optB88-vdW//rev-vdW-DF2 predicts that the reaction NH3* → NH2* + H* on Ru(0001) precovered with 1.9 chd per nm² (1.59 nm² cell, chd: 1,3-cyclohexadiene) (remark: the same calculation in rev-vdW-DF2 missed its lab check on clean surfaces' barriers) has a transition-state energy relative to the adsorbed reactant of 1.12 eV and a reverse activation energy relative to the separately adsorbed products of 1.36 eV.